{"compound": "low-density a-InGaZnO4 model with ρ = 5.24 g·cm⁻³", "system": "O atom (of a hydroxyl; neighbours In at 2.11 Å (which has 5 O), Zn at 2.17 Å (4 O), Zn at 2.19 Å (4 O); H at 0.973 Å; 0.97 Å from the defect) at interstitial H (charge +1; as a hydroxyl; nearest metals In at 2.6 Å, Zn at 2.7 Å, Zn at 2.7 Å, Zn at 2.7 Å and Ga at 3.3 Å)", "method": "r2SCAN with half a core hole", "remark": "such values missed their lab check; a learned potential made the glass", "chemical shift of the O K absorption edge onset vs. the same atom with the defect absent [eV]": 2.04, "E_centroid(with defect) − E_centroid(without defect) for the same atom's O K-edge absorption [eV]": 1.35}